Within ωB97M-V//ωB97X-D3(BJ), the gas-phase dissociation TeMe(NHtBu)⁺ → TeMe⁺ + NHtBu (remark: not checked against measurements; the ion is at best metastable) is found to have a dissociation energy at 0 K of 3.19 eV. The band of the bend of CH bonded to two C and Mo (mixed with the C-C stretch of CH bonded to two C and Mo; the higher in wavenumber of 2 such; one mode per cell) at the reacting site after the step RuCp2 → Ru(C5H5)* + C5H5* on clean Mo(110) surface (cell covering 1.1 square nanometres) was studied in rev-vdW-DF2 (remark: such values missed their lab check in r2SCAN+rVV10; the product may have lower forms), where its wave number (harmonic) equals 1316 cm-1. initially clean anatase TiO₂(001) after substitution of 5.5 O atoms per nm², each by 2 Br (simulation cell with a 1.28 nm² cross-section parallel to the surface) was studied in r2SCAN+rVV10 (remark: a rebuilt layer, which a real surface needn't reach; the starting surface has a lower form), where its number of back bonds broken in the simulation cell equals 3. Ni occupying an interfacial Si site in the coincidence-matched Si-terminated CoSi₂(111)/β-Si₃N₄(0001) heterostructure (one impurity atom per 0.49 nm², near-coincidence match of 4:1 surface cells, in-plane rotation 0°, misfit accommodated by straining Si₃N₄ -1.2% and -1.2%) was studied in r2SCAN (remark: not checked against measurements; an idealized interface, with no sites tried inside the Si3N4; depends on the coverage, as the cell is narrow; the fracture surfaces are metastable), where its surface segregation energy of a substitutional solute from bulk CoSi₂ onto the CoSi₂ fracture surface (< 0 when bound) equals -0.86 eV. the reaction RuF* → Ru* + F* on Ru/Si-terminated CsCl-type RuSi(110) precovered with 14.4 Ru per nm² (0.97 nm² of surface per periodic cell) was studied in r2SCAN+rVV10//rev-vdW-DF2 (remark: this method puts whole depositions too far uphill; the surface itself rearranges; the program warned about an electronic state), where its reaction energy at infinite separation of the adsorbed species equals -0.23 eV. Within r2SCAN with half a core hole, an O atom (neighbours Ga at 1.83 Å (which has 5 O), Ga at 1.93 Å (5 O), In at 2.16 Å (6 O)) in amorphous In-Ga oxide (In:Ga = 1:2) (defect-free, quenched sample 6, 1 eV broadening, energy scale calibrated to ZnO's measured peak) (remark: such values missed their lab check; a learned potential made the glass) is found to have an oxygen K-edge XAS onset (0.25 Mb cross-section threshold) of 532.47 eV, an O K-edge absorption centroid position in the 528–548 eV window of 539.13 eV, a position of the 1st of 3 absorption peaks at the O K edge of 535.9 eV, an energy of the 2nd of 3 maxima in the oxygen K-edge X-ray absorption spectrum of 538.7 eV and an E_peak (O K-edge absorption, peak 3 of 3) of 543.2 eV. the reaction Si3H8* → SiH3SiHSiH3* + H* on Si-terminated TaSi2(10-12) precovered with 7.9 CH3O per nm² (1.53 nm² cell) was studied in harmonic transition-state theory on optB88-vdW//rev-vdW-DF2 (remark: the same calculation in rev-vdW-DF2 missed its lab check on clean surfaces' barriers; the surface itself rearranges; the layer rearranges into a lower form than its reference; an adsorbed state may be short-lived; it may split as it lands; the layer has a lower arrangement that the search missed; counts from the reactant's rearranged layer; the top may be too high, as its layer is in a higher form than the reactant's; the search may have missed a lower arrangement of the layer; may include a further rebuilding of the surface; getting through the layer probably has a higher barrier; only an estimate, as no saddle converged; further bonds break past the saddle), where its log10 k_fwd (s⁻¹) at 200 °C equals -8.1, its log10 k_fwd (s⁻¹) at 300 °C equals -5.0 and its log10 k_fwd (s⁻¹) at 400 °C equals -2.7. Within r2SCAN+rVV10, a shorted capacitor of wurtzite Zn0.67Mg0.33O (0001) between Ti-ended TiB2(0001) electrodes (8 cation planes thick, ordered alloy with zigzag chains of the rarer cation, AlB2-type TiB2 strained to fit the film, single domain, planes counted from the interface that the polarization points away from) (remark: not checked against measurements; the electrode is strained by up to 7.3%; an interface reacted) is found to have a layer-resolved out-of-plane cation–anion polar shift (cation layer 1) of 1.09 angstrom, a layer-resolved out-of-plane cation–anion polar shift (cation layer 2) of 0.71 angstrom, a layer-resolved out-of-plane cation–anion polar shift (cation layer 3) of 0.66 angstrom, a layer-resolved out-of-plane cation–anion polar shift (cation layer 4) of 0.64 angstrom, a layer-resolved out-of-plane cation–anion polar shift (cation layer 5) of 0.64 angstrom and a layer-resolved out-of-plane cation–anion polar shift (cation layer 6) of 0.64 angstrom. O-site Se (SeO) in m-hafnium dioxide (charge +3, spin 1/2, on the O site with 3 Hf at a mean 2.08 Å, about C1 symmetry, nucleus: O with 1 Se at 1.98 Å and 3 Hf at 2.13 to 2.24 Å, 1.98 Å from the atom with the most spin) was studied in PBEsol on HSE06 geometries (remark: this charge is never the stable one), where its isotropic part of the ¹⁷O hyperfine tensor equals -18.1 MHz, its anisotropic ¹⁷O hyperfine coupling constant b (A∥ = a + 2b) equals -13.1 MHz, its ¹⁷O nuclear quadrupole coupling e²Qq/h equals -4.84 MHz and its spin density integrated over the atom's Voronoi cell equals 0.085 electrons. Within harmonic transition-state theory on rev-vdW-DF2, the reaction SiF* → F* + Si* on Si-terminated tetragonal WSi2(112) precovered with 4.8 Cl per nm² (1.24 nm² of surface per periodic cell) (remark: this method missed its lab check on clean surfaces' barriers) is found to have a log10 k_fwd (s⁻¹) at 200 °C of -2.3, a log10 k_fwd (s⁻¹) at 300 °C of 0.3 and a log10 k_fwd (s⁻¹) at 400 °C of 2.1. Within PBEsol, randomly distributed Mo_W substitutional defects in wolfram (space group Im-3m) (12.0 defects per 100 lattice sites) is found to have a density of 18.6 g/cc and a volume change relative to the perfect crystal with the same number of lattice sites (uncertainty at least 0.5 percentage points) of -0.3 %. Within DD-r2SCAN, the Mg-Ge pair (MgSi–GeSi) in 4H-carborundum (space group P6₃mc) (Si(h) and Si(k) sites, total magnetization 2 μ_B (q = 0) and 1 μ_B (q = -1)) (remark: the pair isn't bound at some charges; such values missed their lab check) is found to have a photon energy of vertical emission on electron capture at charge 0, if radiative of 2.32 eV, a vertical excitation energy from the defect level to the CBM, initial charge state -1 of 2.99 eV, a vertical emission energy for radiative capture of a hole by the defect in charge state -1 of 0.51 eV and an optical ionization energy (vertical) for hole detrapping from charge 0 of 1.18 eV. A surface Si atom (bonded to 3 N, and to F of the adsorbate; 2.1 Å below the adsorbate-free surface's top heavy atom) beside reacted WF6 (split into F5W (on N) and F (on Si)) on F- and NH-terminated amorphous Si₃N₄ (4.3 and 4.3 per nm², respectively) (θ = 0.86 nm⁻²) was studied in HSE06 ΔSCF on r2SCAN+rVV10 geometries (remark: its lab check passed, but had no case like this; one small patch, and a learned potential made the glass; the surface is metastable, as it has a lower form; other products may be lower), where its Si 2p3/2 BE (vs. E_vac of the adsorbate-free surface, one-point calibration to experiment) equals 107.31 eV and its Si 2p3/2 binding energy shift relative to the substrate peak equals 0.22 eV. The Sc-C pair (ScZr–CO) in monoclinic zirconium oxide (space group P2₁/c) (charge 0, spin 1/2, on the O site with 3 Zr at a mean 2.09 Å, about C1 symmetry, nucleus: Sc with 6 O at 2.07 to 2.26 Å and 1 C at 2.30 Å, part of the defect, 2.3 Å from the atom with the most spin) was studied in DD-PBE0 on HSE06 geometries (remark: this charge is never the stable one), where its spin density integrated over the atom's Voronoi cell equals 0.048 electrons. Within transition-state theory on r2SCAN+rVV10, the etch step (*O)2Si(OH)2 + H2O(g) → (*O)Si(OH)3 + *OH (H2O breaking the Si-O back bond; once the site has reacted with 1 H2O) on a-Si₂N₂O slab carrying 1.7 NH₂, 3.4 OH and 3.4 NH per nm² of surface (reaction site: Si, initial bonds to O: 1.60, 1.63, 1.63 and 1.63 Å, bond broken: 1.60 Å, cell area: 1.18 nm²) (remark: this method missed its lab check on barriers; its edge-sharing tetrahedra may be unusually reactive; one patch of a glass that a learned potential made; one site of one small amorphous model; the surface is metastable, as it has a lower form) is found to have a common logarithm of the rate in s⁻¹ per empty site for crossing the barrier from the gas at 1 Torr and 250 °C of -5.6, a common logarithm of the rate in s⁻¹ per empty site for crossing the barrier from the gas at 1 Torr and 600 °C of -2.7, a log10 k (k in s⁻¹, reaction from the adsorbed state, 25 °C) of -12.1, a log10 k (k in s⁻¹, reaction from the adsorbed state, 250 °C) of -1.7 and a log10 k (k in s⁻¹, reaction from the adsorbed state, 600 °C) of 3.8. Within LAK on r2SCAN geometries, an In atom (bonded to 5 O at 2.00 to 2.33 Å) in amorphous In2O3 (defect-free, quenched sample 5) (remark: such values missed their lab check, which had only other elements; a learned potential made the glass) is found to have a ¹¹⁵In quadrupolar coupling constant C_Q of -241 MHz. interstitial O near the interface of amorphous La2O3 on amorphous SiO2 (4.4 Å into the amorphous La2O3 from interface 1, bonded to 2 La + 1 Si at charge +2, bonded to 2 La + 1 Si at charge -2) was studied in HSE06 (remark: one site in one model; a metastable level; includes a wider rearrangement of the stack; the defect moves or rebonds away from this site; this method missed its lab check; includes rebonding), where its ΔQ between the relaxed geometries of charge states 0 and -1 equals 14.3 amu^½ Å. Within r2SCAN ΔSCF, an O atom (neighbours Ga at 1.90 Å (which has 4 O), In at 2.10 Å (5 O), In at 2.21 Å (5 O)) in amorphous In-Ga oxide (In:Ga = 2:1) (defect-free, quenched sample 3) (remark: not checked against measurements; a learned potential made the glass) is found to have a ΔBE(O 1s) relative to the O mean in the defect-free film of -0.12 eV. the gas-phase protolysis Ru(C2H5)Cp(CO)2 + HBr → RuCpBr(CO)2 + C2H6 was studied in transition-state theory with Eckart tunneling on r2SCAN-D4//ωB97X-D3(BJ) (remark: the same calculation in ωB97M-V missed its lab check on rates), where its log10 k_HPL at 100 °C (k in cm³/molecule/s) equals -21.8, its log10 k_HPL at 200 °C (k in cm³/molecule/s) equals -20.1, its log10 k_HPL at 300 °C (k in cm³/molecule/s) equals -19.0 and its log10 k_HPL at 400 °C (k in cm³/molecule/s) equals -18.2. An O atom (of a hydroxyl; neighbours Zn at 2.04 Å (which has 4 O), Zn at 2.08 Å (4 O), Zn at 2.15 Å (4 O); H at 0.983 Å; 0.98 Å from the defect) at interstitial H (charge +1; as a hydroxyl; nearest metals Zn at 2.4 Å, Zn at 2.5 Å, Zn at 2.5 Å, Ga at 3.0 Å and Zn at 3.0 Å) in amorphous Ga-Zn oxide (Ga:Zn = 1:1) was studied in r2SCAN with a full core hole (remark: such values missed their lab check; a learned potential made the glass), where its O K-edge NEXAFS onset shift referenced to the same atom without the defect equals 2.11 eV and its O K-edge absorption centroid shift relative to the same atom without the defect equals 0.55 eV. Pt hopping between interstitial positions in fluorite calcium difluoride (path: the lowest for long-range travel, charge 0) was studied in r2SCAN (remark: a rival form or path lies close; not checked against measurements), where its pressure derivative of the migration barrier, dE_m/dP equals -0.9 Å3, its biaxial strain sensitivity of the activation energy for migration, (001) plane, tension positive, signed minimum over orientations equals -15 meV/%, its highest slope of migration energy vs. tensile biaxial strain in the (001) plane among hop orientations equals 21 meV/%, its min. dE_m/dε over orientations (uniaxial stress ∥ [110], tensile ε > 0) equals -39 meV/% and its maximum strain derivative of the migration barrier over orientations, uniaxial stress along [110] (tensile strain positive) equals 48 meV/%. Within r2SCAN, the 48 Ga atoms in amorphous In-Ga-Zn oxide (In:Ga:Zn = 1:4:1) (defect-free, quenched sample 5) (remark: not checked against measurements; a learned potential made the glass) is found to have an average initial-state Ga 1s binding energy shift of the 30 atoms coordinated by 4 O, relative to the average over all Ga atoms of 0.07 eV and an average initial-state Ga 1s binding energy shift of the 17 atoms coordinated by 5 O, relative to the average over all Ga atoms of -0.12 eV. The Hf-C pair (HfSi–CO) in quartz (silicon(IV) oxide) (space group P3₂21) (energetically preferred configuration in each charge state) was studied in r2SCAN (remark: depends on the cell's size; not checked against measurements), where its defect relaxation volume in charge state +1 at E_F = E_VBM equals 16.4 Å3 and its defect relaxation volume in charge state +1 at E_F = E_CBM equals 31.3 Å3. Within PBE0-D3(BJ)/SMD//B3LYP-D4, the Ge-O bond-breaking reaction in wet etching of Ge silicate by aqueous H₃PO₄ (cluster model GeF₃-OSi(OH)₃) (1 M etchant, 3 more waters treated explicitly, associative channel) (remark: this method missed its lab check; no saddle was found, so a constrained structure stands in for it) is found to have a first transition-state free energy referenced to the reactants at infinite separation (germanium–oxygen bond formation, 25 °C) of 7.7 kJ/mol. Within HSE06-D3(BJ)//r2SCAN+rVV10, the reaction Hf* + F* + C2H6(g) → Hf(C2H5)* + HF(g) at a top Hf atom (originally bonded to 6 F) on HfF₄(-111) (simulation cell with a 1.78 nm² cross-section parallel to the surface) (remark: not checked against measurements) is found to have a reaction energy ΔE for taking up the ligand of 2.23 eV. the reaction AlCl₃* → AlCl₂* + Cl* on Al-terminated Al₃Ti(110) precovered with 3.6 N(CH₃)₂ per nm² (1.4 nm² of surface per periodic cell) was studied in optB88-vdW//rev-vdW-DF2 (remark: the same calculation in rev-vdW-DF2 missed its lab check on clean surfaces' barriers; the barrier may be too high, as the path starts above the reactants' lowest state), where its energy barrier for the surface reaction from the adsorbed initial state equals 1.28 eV, its apparent activation energy relative to the gas-phase reactant equals -0.49 eV and its ΔE_TS relative to the clean surface (gas-phase reference for both) equals 1.30 eV. the splitting of the silicon–hydrogen bond of Si(SiH₃)₃–H (a cluster mimicking silicon) by the F⁻ anion in water (etchant at 1 mol/L, no additional explicit waters, associative path) was studied in ωB97M-V/SMD//B3LYP-D4 (remark: this method missed its lab check; rough, as its top isn't a saddle; with so few waters the barrier may be far off), where its Gibbs free energy of activation ΔG‡ at 25 °C for the greatest climb from the reactants or any previously reached minimum equals 96.6 kJ/mol, its per-bond log10 TST rate (rate in s⁻¹) for 1 M etchant at T = 25 °C equals -4.1 and its log10 k_Eyring (second order, per bond, k in L mol⁻¹ s⁻¹, dilute limit, 25 °C) equals 0.3. HCOOH on Ru(0001) with 1.3 chd nm⁻² preadsorbed (1.59 nm² cell, chd: 1,3-cyclohexadiene) was studied in rev-vdW-DF2 (remark: the search may have missed a lower arrangement of the layer), where its q_Bader(ads) equals -0.12 e, its ΔWF on adsorption equals -0.23 eV and its highest harmonic wavenumber of the adsorbate equals 2981 cm-1. The H-Ag pair (Hᵢ–Ag_Si) in diamond cubic elemental silicon (space group Fd-3m) (energetically preferred configuration in each charge state) was studied in HSE06 (remark: the spin is unsure), where its lowest principal value of the force dipole tensor at defect charge q = 0 (positive when it dilates the crystal) equals 6.8 eV, its intermediate eigenvalue of the elastic dipole tensor in charge state 0 (positive for lattice expansion) equals 6.8 eV and its P_1 in the 0 charge state (elastic dipole principal values ordered P_1 ≥ P_2 ≥ P_3, positive for dilatation of the crystal) equals 12.5 eV. Within HSE06 on r2SCAN geometries, F-43m SiGe containing 7.3×10²⁰ cm⁻³ of Zn_Si defects (3.12% of Si sites) (chemically ordered alloy, periodic neutral impurities, r2SCAN lattice of the undoped host, spin-orbit coupling neglected) (remark: not checked against measurements; the band is ill-defined at some k-points; the Fermi level is uncertain) is found to have a VBM position above E_F of 0.395 eV and a distance of the Fermi level below the bottom of the conduction band of 1.253 eV. Within ωB97M-V/SMD//B3LYP-D4, aqueous Ge-Si scission with OH⁻ as the etching species (GeH₂(SiH₃)-SiH₃ cluster for SiGe) (no further explicit waters, etchant at 1 mol/L, direct path with no adduct) (remark: this method missed its lab check; with so few waters the barrier may be far off; ωB97M-V's barriers for Ge and SiGe are far above those from measured etch rates) is found to have a gas-phase electronic contribution to the activation free energy at 25 °C of -111.6 kJ/mol, a solvation part of ΔG_act (continuum model, T = 25 °C) of 171.1 kJ/mol, a zero-point energy contribution to the Gibbs free energy of activation at 25 °C of -9.0 kJ/mol, a thermal contribution to the activation enthalpy (excluding zero-point energy) at 25 °C of -1.2 kJ/mol and an entropy term (-TΔS) of the free energy barrier at 25 °C of 28.5 kJ/mol. outward diffusion of O at the Si-terminated ZrSi2(021) surface (axes c < a < b, 1.6 O atoms/nm², from its most stable site 2.58 to 5.16 Å deep to that up to 2.58 Å deep) was studied in r2SCAN+rVV10 on rescaled rev-vdW-DF2 geometries (remark: not checked against measurements; not the effective barrier, as the route passes a lower minimum that would trap the atom), where its saddle-point energy relative to the initial site, ZPE not included equals 0.75 eV.